Computed values

Within r²SCAN+rVV10, an antiparallel bilayer of PtS2 on GaS with its upper layer shifted 7/12 of the cell's long diagonal from AbbA AcB stacking (sites lettered from the bottom, anions in capitals, strained to a common lattice, AbbA BaC is at 1/3) (remark: not checked against measurements) is found to have an energy difference from the AbbA BaC stacking order of 8.51 meV per unit cell, an interlayer distance between facing atomic planes of 3.133 Å and a potential step (top vacuum minus bottom vacuum) of -155.6 mV.